| Compound | System | Theory | Remark | Au self-force constant (same in all directions) [eV/Å²] |
|---|---|---|---|---|
| 3C-carborundum | Au_C defect, in the q = +3 charge state | HSE06 | from a small supercell, whose images affect the defect strongly | 16.3 |
| cubic diamond (carbon) | Au_C defect, charge-neutral, N↑ − N↓ = 3 | HSE06 | from a small supercell, whose images affect the defect strongly | 42.6 |